First-principles data

At the r2SCAN+U level, PdNiO<sub>3</sub> in R-3 shows an electron mass (in the ab plane) of 3.0 m_e and an electron mass (along c) of 1.9 m_e.
At the r2SCAN+rVV10 level, La4FeSb2Se10 in Pbcm shows an electron mass (along c) of 0.78 m_e, an electron mass (along b) of 6.2 m_e and an electron mass (along a) of 7.6 m_e.
According to r2SCAN+rVV10, In<sub>2</sub>NaKBr<sub>8</sub> in I-4m2 has an electron mass (in the ab plane) of 0.52 m_e and an electron mass (along c) of 0.30 m_e.
According to r2SCAN+rVV10, AuCl5 in Cmcm has an electron mass (along a) of 0.24 m_e, an electron mass (along c) of 0.90 m_e and an electron mass (along b) of 8.3 m_e.